Calculated properties

| formula | space group | case | method | remark | result | expt. |
|---|---|---|---|---|---|---|
| Na3ScCl6 | R-3 | on the lattice of Na3LuCl6 | PET-OMAD-S+D3(BJ) (machine-learned potential) | - | polycrystalline shear modulus in the Voigt-Reuss-Hill approximation 10.55 GPa; Hill-averaged Young's modulus 27.17 GPa; elastic modulus C11 31.40 GPa; elastic modulus C12 12.74 GPa; elastic modulus C13 16.80 GPa; elastic modulus C33 39.20 GPa | - |
| rhombohedral Hg₂Mg₃S₄Se | R3m | at the lattice parameters of Pb₂Mg₃S₄Se | EV93 | - | direction-averaged hole mass m_h (harmonic mean) 0.450 m0 | - |
| tetragonal MgNiC₂ | P4/nmm | - | DFT-HSE06 | without LO-TO splitting | highest-frequency Γ mode without LO–TO splitting 1635 cm-1 | - |
| trigonal Co₅Pd | P-3m1 | - | DFT-r2SCAN | - | DOS near E_F (about ±0.2 eV) 0.775 states/eV per atom; spin polarisation in the vicinity of the Fermi level -65.24 %; largest atomic spin magnetic moment 1.979 μB | - |
| PbS | R3m | - | rVV10 | - | effective mass of electrons 0.83 m0 | PbS (halite, Fm-3m): electron mass = 0.16 m_e (density-of-states) |
| Ti7Pb | I4/mmm | - | SCAN | - | DOS near E_F (about ±0.2 eV) 1.203 states/eV per atom | - |
| monoclinic NbSn₂S₆ | C2/m | -1.5% axial strain in the [001] direction | HSE06+D3(BJ) | - | DOS near E_F (about ±0.2 eV) 0.116 states/eV per atom | - |
| tetragonal barium chromate | I4₁/a | - | PET-MAD-S 1.6 (machine-learned potential) | without LO-TO splitting | highest-frequency Γ mode without LO–TO splitting 923 cm-1 | - |